Simulation summary

Task: estimate the G0W0@r2SCAN result for Ti4SrBa3O12 (space group I4mm).
Answer: theoretical electronic energy gap Eg in the G0W0 approximation 3.56 eV

Q: What does r2SCAN+rVV10 give for InZn3AgS5 (space group C2221)?
A: The theoretical smallest direct band-gap energy Eg,dir is 1.39 eV.

Q: What does r2SCAN+rVV10 give for Zn3CuRh2 (space group Cmmm)?
A: The modulus of rigidity is 76 GPa and the Young's modulus is 199 GPa.

Task: estimate the r2SCAN+rVV10 result for Bi5Se5S2 (space group C2/m).
Answer: elongation of the crystal's equilibrium form 1.05, ECS flatness 1.22, Wulff area fraction of the main facet family 23 %, area-averaged γ of the equilibrium crystal shape (ECS) 0.379 J/m², formation energy of a 5-nanometer particle -0.285 eV atom⁻¹ and equilibrium morphology sphericity 0.93

Task: estimate the the study of a defect (r2SCAN, against HSE06's band edges) result for P_S in ZnSr2S3 (space group Pnma).
Answer: defect formation energy at mid-gap under the most favorable growth conditions 0.95 eV

Task: estimate the r2SCAN result for a neutral O vacancy in Zn2Ti3O8 (space group P4332) (O-rich).
Answer: E_f 5.31 eV

Task: estimate the r2SCAN result for F_i in Hf8C2O (space group C2/m).
Answer: binding energy Eb of one inserted F atom 3.91 eV, lattice volume expansion due to a single fluorine interstitial 4.2 Å3 and change in total magnetization of the cell upon insertion of one F atom 0.00 μB

Task: estimate the HSE06+D3 result for ZrMgN2 (space group I41/amd).
Answer: theoretical electronic band gap 1.54 eV